DFT results

crystal & space group & case & theory & remark & result \\
\hline
Be$_{2}$Zn$_{3}$S$_{5}$ & R3m & pressurized to 5 GPa & hybrid DFT (HSE06) & - & calculated minimum direct band gap 4.272 eV; hole effective mass (harmonic mean over directions) 0.502 m_0 \\
Sc$_{3}$Sb$_{2}$Te & P6$_{3}$/mmc & -1% strain applied along the [1$\bar{1}$00] axis & DFT (r2SCAN) & - & calculated energy gap 0.00 eV \\
TaCo & Pm$\bar{3}$m & biaxial ε$_{∥}$ = -2%, (001) plane & DFT-LDA & not the ground state & net magnetic moment μ 0.00 μB/atom \\
CaSnBi$_{2}$O$_{8}$ & Cmmm & - & vdW-DF-cx & - & calculated energy gap 0.00 eV \\
TiCu$_{3}$Al$_{8}$ & C222 & pressurized to 12 GPa & WC & - & density of states within about 0.4 eV of the Fermi energy 0.380 states/eV per atom \\
PdNi$_{2}$In & P4/mmm & biaxial ε$_{∥}$ = +2%, (001) plane & DFT (PBEsol) & - & density of states within about 0.2 eV of the Fermi energy 1.071 states/eV per atom; average Fermi velocity 2.401 10⁵ m/s; spin polarization around the Fermi energy -32.62 %; highest spin moment of any atom 0.215 μB; energy difference ΔE with respect to the unstrained lattice 4.872 meV per atom; average of the two in-plane principal stresses (tension taken as positive) 2.505 GPa \\
Zr$_{2}$Ta$_{2}$Se$_{7}$Te & Pm & - & r²SCAN+D3(BJ) & - & density of states within about 0.4 eV of the Fermi energy 0.394 states/eV per atom \\
Zr$_{6}$N & P$\bar{3}$1m & +1% strain applied along the [11$\bar{2}$0] axis & DFT-LDA & - & density of states within about 0.2 eV of the Fermi energy 0.938 states/eV per atom \\
anatase TiO$_{2}$ & I4$_{1}$/amd & biaxial ε$_{∥}$ = +2%, (001) plane & DFT (PBEsol) & - & (001) out-of-plane strain -2.783 % \\
B6NP5 & Pmm2 & -1.5% biaxial strain in the (001) plane & PET-MAD-S 1.6 (machine-learned potential) & - & atomic volume 10.5 Å³/atom \\
RbK4LiAs2 & R-3m & - & HLE16 & - & average electron effective mass 0.26 m_0 \\
LaLiCu$_{2}$Ni$_{2}$ & P$\bar{3}$m1 & - & PET-OMat-S (machine-learned potential) & - & atomic volume 15.8 Å³/atom \\
CuAgZnBr$_{4}$ & P1 & P1 ordering, 67% unlike pairs & DFT (r2SCAN) & doubtful & hole effective mass (harmonic mean over directions) 2.126 m_0 \\
In$_{3}$Al$_{2}$P$_{4}$As & R3m & - & PBE0 & - & calculated minimum direct band gap 2.268 eV \\
MgBe3S3Se & Pmm2 & on the lattice of CdBe3S3Se & PET-OMat-S (machine-learned potential) & - & isotropic shear modulus μ (Hill approximation) 43.18 GPa; Young's modulus (Voigt–Reuss–Hill average) 106.5 GPa; polycrystalline Poisson's ratio ν (Hill average) 0.233; longitudinal sound velocity v$_{l}$ (polycrystalline) 6.831 km/s; transverse wave speed c$_{T}$ in a polycrystalline solid 4.030 km/s; θ$_{D}$ from the mean sound velocity 510.3 K \\
TiCo & Pm$\bar{3}$m & -2.4% strain applied along the [111] axis & BEEF-vdW & - & atomic volume 13.2 Å³/atom \\